We ran PBE0 on ordered Mg0.4Zn0.6S0.8Se0.2 in #119 and found that its compression modulus is 66 GPa.
We ran DD-RSH-CAM on ScGa2AlN4 in Amm2 and found that its computed direct gap E_g,dir is 4.205 eV.
We ran LDA on ordered LuTlS0.5Se1.5 in #156 and found that its enthalpy of formation is -1.3 eV per atom.
When Ga4AlP5 in R3m is calculated with r2SCAN+rVV10 (remark: doubtful: it includes the strain energy of another functional's geometry), the enthalpy of formation is -0.6 eV per atom.
We ran r2SCAN on ordered Mg0.25Zn0.75S0.5Se0.5 in #160 and found that its density is 5.136 g cm⁻³, its average distance from each atom to its closest neighbor is 2.588 Å, its a-axis lattice constant is 3.700 Å, its lattice constant c is 36.21 Å and its average Zn-site bond length (6 nearest neighbors) is 2.603 Å.
When Au4Si in #121 is calculated with SOGGA (remark: doubtful: it includes the strain energy of another functional's geometry), the enthalpy of formation is 0.0 eV per atom.
We ran r2SCAN on AgScSiSe4 in I-4 and found that its effective mass of electrons is 0.79 m_e.
When La2Co2AlSi in P4mm is calculated with PBEsol+DMFT, the max. long-lived d moment (PM state) is 0.171 μB, the maximum instantaneous local moment of a d shell is 1.411 μB and the mass enhancement m*/m is 1.189.
When ordered Sn0.125Ge0.125Si0.75 in #111 is calculated with PET-OMAD-S (machine-learned potential), the compression modulus is 77 GPa.
When ScGe2InSeS4 in #8 is calculated with r2SCAN, the lowest zone-centre optic mode frequency (negative when imaginary) is -113.1 cm-1.
When LiScNiSi in #216 (+2.4% (001) biaxial strain, out-of-plane dimension fixed) is calculated with rev-vdW-DF2, the ΔE vs. the undeformed cell is 11.40 meV per atom and the average of the two in-plane principal stresses (tension taken as positive) is 5.590 GPa.
We ran PBEsol on Rb5K3S4 in Pm and found that its hole eff. mass (directional harmonic avg.) is 1.702 m_e, its shear modulus (VRH average) is 7.18 GPa, its Young's modulus (Voigt–Reuss–Hill average) is 18.95 GPa, its Poisson's ratio ν_H in the Hill approximation is 0.319 and its longitudinal wave speed c_L in a polycrystal is 3.072 km/s.
We ran PBEsol on ordered Sc0.4In0.2Ga0.4N in #12 and found that its effective mass of electrons is 0.54 m_e.
We ran r2SCAN on GaIn2BAs4 in #156 and found that its lowest zone-centre optic mode frequency (negative when imaginary) is 36.05 cm-1.
We ran HSE06 on ordered Sr0.5Ca0.5PbTe0.5Se1.5 in #6 and found that its enthalpy of formation is -1.3 eV per atom.
We ran DD-r2SCANH+SOC on Na2ThBr2I4 in C2/m and found that its computed direct gap E_g,dir is 5.498 eV.
When ScTiP2 in #166 (under 5 GPa) is calculated with r2SCAN, the a-axis lattice constant is 3.574 Å, the lattice constant c is 17.70 Å, the density is 3.937 g cm⁻³, the average distance from each atom to its closest neighbor is 2.513 Å, the shortest Sc nearest-neighbour distance is 2.586 Å and the distance from scandium to the furthest atom in its first coordination sphere is 2.586 Å.
We ran HSE12 on KIrS2 in #164 and found that its computed direct gap E_g,dir is 2.943 eV.
When BaCdO2 in #152 is calculated with r2SCAN, the effective mass of electrons is 0.42 m_e.
When AuCd2Ga in R3m is calculated with HSE06, the density of states within about 0.2 eV of the Fermi energy is 0.304 states/eV per atom and the average electron speed at the Fermi level is 12.04 10⁵ m/s.
We ran LDA+U on Cu2ZnSiSe2Te2 in #42 (-2% uniaxial deformation along [001]) and found that its ΔE vs. the undeformed cell is 1.424 meV per atom and its σ (uniaxial, tension positive) is -0.966 GPa.
When ordered TiNiGe0.5Si0.5 in #99 is calculated with PBEsol (remark: without LO-TO splitting), the highest Γ-point phonon frequency is 399 cm-1.
We ran PBEsol on V2MoO8 in Cmm2 (+2% uniaxial strain along [001], other dimensions held) and found that its ΔE vs. the undeformed cell is 0.755 meV per atom and its σ (uniaxial, tension positive) is 0.855 GPa.
When Rb2HgF6 in #225 is calculated with MS-PBEl, the enthalpy of formation is -1.7 eV per atom.
When BaZn2SiGe in #44 is calculated with MS2, the average volume per atom is 21 Å³ per atom.
When Li2TlAsBr6 in #148 is calculated with HSE06, the computed electronic band gap is 3.2 eV.
When Rb2CaCdF6 in #225 is calculated with r2SCAN+D3(BJ), the static relative permittivity is 12.
When Li3H3I2ClBr3 in Cm (+0.5% biaxial strain in the (001) plane) is calculated with PBEsol (remark: without LO-TO splitting), the highest Γ-point phonon frequency is 2387 cm-1.
We ran r2SCAN on Sr2Ca4Te3Se3 in #12 and found that its orientationally averaged electronic relative permittivity ε_r,∞ is 5.352 and its direction-averaged n(0) is 2.313.
We ran r2SCAN+rVV10 on ordered NaVBr2.5Cl0.5 in #38 (remark: not the ground state) and found that its magnetic moment per atom is 0.6 μB per atom.
We ran TM on ZrSnO4 in #119 ((001) in-plane biaxial strain of +2.4%) and found that its average volume per atom is 15 Å³ per atom.
When BaRhAg2 in #160 is calculated with HSE12s+SOC, the density of states within about 0.2 eV of the Fermi energy is 0.391 states/eV per atom and the average electron speed at the Fermi level is 6.905 10⁵ m/s.